Simulation summary

Mg2LaZnP3 in P63/mmc was studied in HSE06, where its volume equals 23 Å³/atom.